{"formula": "HfNiPtCu", "sg": "I-4m2", "xc": "DFT (r2SCAN)", "formation enthalpy [eV per atom]": -0.65}
{"formula": "orthorhombic Al1 Mg1 Ni1", "sg": "Imma, No. 74", "xc": "DFT (r2SCAN)", "formation enthalpy [eV per atom]": -0.38}